harmonic transition-state theory on r²SCAN+rVV10//rev-vdW-DF2 predicts that breakdown of SiI₂CH₂CHCH₂ already adsorbed on Co/Si-terminated CoSi(100) into CH₂CHCH₂* and SiI₂* (remark: the same calculation in rev-vdW-DF2 missed its lab check on barriers; close to its periodic image, so may depend on the cell's size; the slab's lower magnetic state isn't used) has a log10 of the backward rate constant in s⁻¹ (300 °C, per site at unit coverages) of 2.4.

harmonic transition-state theory on RPBE//rev-vdW-DF2 predicts that the reaction C₂H₆* → 2 CH₃* on Si-terminated tetragonal MoSi₂(112) has a log10 of the backward rate constant in s⁻¹ (300 °C, per site at unit coverages) of -14.3 and a log10 of the reaction probability per collision from the gas (300 °C) of -19.9.